DFT results

RPBE ΔSCF on r2SCAN+rVV10 geometries gives a Cl atom (bonded to W, and to 2 Rh of the surface; one of 2 alike) of intact adsorbed WCl6 on pristine Rh(111) (surface concentration Γ = 1.01 nm⁻²) (remark: not checked against measurements; at best metastable, as a reacted form is lower) a Cl 2p3/2 binding energy shift relative to Cl bonded to W in gas-phase WCl6 (work function of the adsorbate-free surface added) of -1.50 eV. transition-state theory with Eckart tunneling on PW6B95-D3(BJ)//ωB97X-D3(BJ) gives the gas-phase protolysis Mo(CH2CHCH2)Cp(CO)2 + CH3CH(CH3)OH → Mo(CH3CH(CH3)O)Cp(CO)2 + CH3CHCH2 (remark: the same calculation in ωB97M-V missed its lab check on rates) a log₁₀ of the rate coefficient in cm³ molecule⁻¹ s⁻¹ at 100 °C in the high-pressure limit of -28.6, a log₁₀ of the rate coefficient in cm³ molecule⁻¹ s⁻¹ at 200 °C in the high-pressure limit of -25.9, a log₁₀ of the rate coefficient in cm³ molecule⁻¹ s⁻¹ at 300 °C in the high-pressure limit of -24.1 and a log₁₀ of the rate coefficient in cm³ molecule⁻¹ s⁻¹ at 400 °C in the high-pressure limit of -22.8. r2SCAN on r2SCAN+rVV10 geometries predicts that a free-standing (010) film of 6 cation layers cut from antipolar orthorhombic (Pbca) Hf0.5Zr0.5O2 (indexed on a 10.0 × 5.2 × 5.1 Å cell, Hf and Zr in alternate planes, with 2 × (O replaced by 2 F) on each face per 51 Å² cell) (remark: not checked against measurements; the bare film is only metastable) has a substitution energy per O replaced with 2 F, relative to the clean slab, with HF as reactant and H2O as by-product (negative if exothermic) of -3.038 eV. HISS gives interstitial H in amorphous In-Ga-Sn oxide (In:Ga:Sn = 4:1:1) (18 sampled sites that can trap electrons, Fermi level at the conduction band minimum) (remark: a learned potential made the glass; not checked against measurements) a percentage of sites favoring the +1 charge state energetically of 100 %. HSE06 on r2SCAN geometries predicts that a Ga atom (bonded to 4 O; 3.46 Å from the defect) at an O vacancy (charge +2; the missing O was bonded to 2 In, 1 Ga and 1 Zn; nearest metals In at 2.3 Å, In at 2.6 Å, Zn at 2.7 Å, Ga at 2.7 Å and In at 3.4 Å) in In-Ga-Zn oxide (amorphous, 2:3:1 metal atomic ratio) (remark: such values missed their lab check; a learned potential made the glass) has a ⁷¹Ga quadrupolar coupling constant C_Q of 13.1 MHz. HSE06 on r2SCAN geometries gives an O atom (bonded to 1 In and 2 Ga; 3.55 Å from the defect) at an O vacancy (charge +2; the missing O was bonded to 2 In and 1 Ga; nearest metals Ga at 2.0 Å, In at 2.3 Å, In at 2.5 Å, Ga at 2.7 Å and In at 3.0 Å) in amorphous In-Ga oxide (In:Ga = 2:1) (remark: such values missed their lab check; a learned potential made the glass) a NQCC C_Q for ¹⁷O of 4.56 MHz. rev-vdW-DF2 gives the reaction SiH3CH3* → CH3* + SiH3* on Si-terminated tetragonal MoSi2(112) precovered with 4.0 N(CH3)2 per nm² (1.24 nm² cell) (remark: not checked against measurements; an adsorbed state may be short-lived) a reaction energy relative to isolated adsorbed species, without coadsorbate interactions of -0.19 eV. r²SCAN gives manganese diffusion via vacancies in VN (P-6m2, hexagonal) (V-site substitutional–vacancy pair, vacancy also on the V site) a Bader charge of Mn in the lowest-energy configuration of 1.20 e, a Mn magnetic moment in the lowest-energy configuration of 2.64 μB, a ΔV_rel (ground state) of -1.2 Å^3 and a d_min(Mn-N) in the lowest-energy configuration of 1.95 Å. r2SCAN+rVV10 predicts that the reaction Si-H* + LaCp3 → Si-La(C5H5)2* + CpH (ligand exchange on a hydrogen-ended surface) on Si(100)-(2×1) with a monolayer of hydrogen (one H on every dimerized Si) (periodic cell with a 1.18 nm² cross section) has a TS bond length of the new H-C bond of 1.30 Å, a TS bond length of the new La-Si bond of 3.44 Å, a saddle-point distance R(Si···H) of the bond broken in the reaction of 1.99 Å, a La-C distance at the transition state (a bond that the reaction breaks, shortest of 5) of 2.89 Å, a La-C distance at the transition state (a bond that the reaction breaks, longest of 5) of 2.99 Å and a transition-state ν_imag (lower bound) of 255 cm^-1. r2SCAN+rVV10 gives the band of the O-C stretch of CH3 bonded to O (the 2nd highest in wavenumber of 3 such; one mode per cell) at the reacting site before the step O-Hf(OMe)3* → O-HfH(OMe)2* + H2C=O (earlier: Hf(OMe)4 monomer binds at O-H and loses OMe as MeOH) on (101) surface of α-cristobalite SiO2 with 4.9 Q³ silanols/nm² (lateral cell size 1.6 nm²) (remark: not checked against measurements) an out-of-plane IR intensity per cell of 50 km/mol. HSE gives the indium-nitrogen pair (In_Zn–N_O) in zincite (ZnO) (charge +1, spin 1/2, about C1 symmetry, nucleus: O with 4 Zn at 1.96 to 2.05 Å, 3.19 Å from the atom with the most spin) a ¹⁷O HFC principal value Aii (lowest in magnitude) of 0.12 MHz, a principal component of A(¹⁷O) with the second-largest magnitude of 0.15 MHz, an oxygen-17 hyperfine interaction tensor eigenvalue farthest from zero of -23.2 MHz and a core spin-polarisation contribution to A_iso(¹⁷O) of 6.63 MHz. r2SCAN+rVV10 predicts that Cl substituting for Si at the coincidence interface of B20 CoSi(001) with two sheets of graphene (substituting on the most compressed Si site, one solute atom per 0.77 nm², matched at 4:15 surface cells, rotated by 15°, graphene strained by 0.8% and -3%) (remark: not checked against measurements; an idealized interface, with no sites tried inside the graphene; r2SCAN probably overstates its magnetism; may not be fully relaxed; the host has moments that may be an artifact; the interface was relaxed in a higher electronic state) has a solute segregation energy, referenced to a substitutional site in bulk CoSi (negative values favour segregation) of -0.20 eV. r²SCAN predicts that an ordered substitutional alloy with Cd occupying 1/16 of the W sites in W (Im-3m, cubic) (neutral W15Cd supercell, space group Pm-3m, uniaxial tension along [100], transverse stresses relaxed) has a spacing of the W-W neighbours stretched most by the load at 12.5% strain in tension of 3.707 Å, a spacing of the W-W neighbours stretched most by the load at 15% strain in tension of 3.805 Å, a spacing of the W-W neighbours stretched most by the load at 17.5% strain in tension of 3.896 Å, a spacing of the W-W neighbours stretched most by the load at 18.8% strain in tension of 3.926 Å and a spacing of the W-W neighbours stretched most by the load at 20% strain in tension of 3.923 Å. rev-vdW-DF2//r2SCAN+rVV10 gives the ligand transfer F* + BCl3 → Cl* + BFCl2, which hands Cl to a top Sn atom (originally bonded to 6 F; already with 1 Cl in place of as many F) on SnF4(001) (lateral cell area of 1.65 nm²) (remark: not checked against measurements) an adsorption energy E_ads prior to reaction, with negative values for exothermic adsorption of -0.21 eV, an energy of reaction from the isolated reactants to the adsorbed products, without desorption of 0.16 eV and an overall reaction energy for the lowest-energy surface structure found, separated reactants to separated products of -0.02 eV. RPBE predicts that a 5-atom Al cluster on TiN(111), with a full layer of F in the places of the next N (unreacted with the surface) (remark: the same calculation in r2SCAN+rVV10 missed its lab check; a lower flat form between the capping groups may have been missed; a larger cell may hold a lower, longer shape; rests on an intact structure that is metastable against reacting with the surface; an idealized termination) has a heaped or upright form energy, taken relative to the flat-lying form of -0.03 eV. PBEsol on HSE06 geometries gives C on Al's site next to Mg on Al's site in alpha-Al2O3 (R-3c) (charge -1, spin 1/2, about C1 symmetry, nucleus: C with 3 O at 1.37 to 1.41 Å, part of the defect and with the most spin) an A_iso(¹³C) of 475 MHz, an anisotropic ¹³C HFC A_aniso (A∥ = A_iso + 2A_aniso) of 75.8 MHz and a net spin within the atom's Voronoi cell of 0.662 electrons. GGA-PBEsol predicts that vanadium at a substitutional site neighboring a vacancy in fcc Ni (in the lowest-energy configuration along its migration path) (remark: the same calculation in RPBE missed its lab check) has a relaxation volume ΔV_rel of -2.7 Å^3. HSE06 on r2SCAN geometries predicts that a Ga atom (neighbours O at 1.84, 1.84, 1.88 and 1.90 Å; nearest metal In at 3.08 Å; 6.63 Å from the defect) at an O vacancy holding one H (charge 0; as H on metal; the missing O was bonded to 2 Ga and 1 Zn; nearest metals Ga at 1.5 Å, Zn at 2.0 Å, In at 3.0 Å, Zn at 3.2 Å and Zn at 3.3 Å) in In-Ga-Zn oxide (amorphous, 1:1:2 metal atomic ratio) (remark: a learned potential made the glass; this form is never the stable one in HSE06) has a s-orbital spin population in the atom's PAW sphere of 0.007 electrons, a p-orbital spin population in the atom's PAW sphere of 0.006 electrons and a l = 2 spin population in the atom's PAW augmentation sphere of 0.001 electrons. r²SCAN gives an O atom (neighbours Ga at 1.93 Å (which has 5 O), Zn at 1.94 Å (4 O), Ga at 2.03 Å (5 O), In at 2.29 Å (4 O); 3.26 Å from the defect) at an O vacancy holding one H (charge 0; as H on metal; the missing O was bonded to 3 In; nearest metals In at 2.1 Å, In at 2.2 Å, In at 2.3 Å, Ga at 3.0 Å and Zn at 3.4 Å) in In-Ga-Zn oxide (amorphous, 4:2:3 metal atomic ratio) (remark: not checked against measurements; a learned potential made the glass; it may ionize in a larger cell; this form is never the stable one in HSE06) an A_iso(¹⁷O) of -131 MHz, a principal ¹⁷O HFCC (smallest in magnitude) of -120 MHz, a ¹⁷O hyperfine coupling Ayy (intermediate-magnitude principal value) of -120 MHz and an oxygen-17 principal hyperfine parameter A of largest magnitude of -152 MHz. r²SCAN gives an In atom (bonded to 6 O; 3.85 Å from the defect) at an O vacancy holding two H (charge 0; as two H on metals; the missing O was bonded to 1 In, 1 Ga and 1 Zn; nearest metals Ga at 1.8 Å, Zn at 1.9 Å, In at 2.2 Å, Ga at 3.2 Å and Ga at 3.5 Å) in In-Ga-Zn oxide (amorphous, 3:2:1 metal atomic ratio) (remark: not checked against measurements; a learned potential made the glass; with the core hole its sign may differ) an initial-state contribution to the In 1s binding energy shift from the average over In atoms in the defect-free film of 0.15 eV and a ΔEB(In 1s, initial state) with respect to the same site in the defect-free cell of -0.14 eV. PBEsol on r2SCAN geometries gives Ta migration by the vacancy mechanism in Ni3Si (Pm-3m) (on Ni's site, paired with a vacancy of Ni, rich limits set by the pure elements or spontaneous vacancies, ignoring other compounds) (remark: the same calculation in r2SCAN missed its lab check; an upper bound; diffusion in real samples may be far faster) a Q with thermal equilibrium vacancies (Ni-rich limit) of 2.45 eV and a Q with thermal equilibrium vacancies (Si-rich limit) of 1.75 eV. r2SCAN with HSE06 band edges predicts that palladium replacing tantalum (Pd_Ta) in ferroelectric LiTaO3 (R3c, rhombohedral) (remark: a charge may not be stable) has a zero-phonon line energy E_ZPL for capture of a hole by the defect with charge -2 of 3.26 eV, a lattice reorganization energy λ (h⁺ capture, initial q = -2) of 1.03 eV, an average vibrational quantum for hole capture by a center of charge -2 of 78 meV, a Huang–Rhys factor (lower bound) for hole capture in the -2 charge state of 13.2, a classical nonradiative hole-trapping barrier (defect charge -2 before capture) of 1.20 eV and a FWHM at 300 K of the luminescence from hole capture by a centre of charge -2 of 0.70 eV. LAK on r2SCAN geometries predicts that BP (F-43m) at 6.25% Si occupancy of the B site (2.7×10²¹ Si atoms per cm³) (neutral dopants in a periodic supercell, undoped r2SCAN lattice parameters, without SOC) (remark: the same calculation in HSE06 missed its lab check; the Fermi level is uncertain) has a Fermi level position with respect to the valence band edge (EF − Ev) of 2.101 eV. harmonic transition-state theory on rev-vdW-DF2 predicts that the reaction Al(iPr-amd)(CH3)2* → Al(iPr-amd)(CH3)* + CH3* on Al-terminated NiAl(100) (iPr-amd: N,N'-diisopropylacetamidinate) (remark: this method missed its lab check on barriers) has a log10(k1/s⁻¹), forward step, T = 200 °C of 8.6, a log10(k1/s⁻¹), forward step, T = 300 °C of 9.4, a log10(k1/s⁻¹), forward step, T = 400 °C of 9.9, a log10 of the reverse rate constant in s⁻¹ at 300 °C, per site at unit coverages of 1.2 and a base-10 logarithm of the reactive sticking coefficient at 300 °C of 0.0.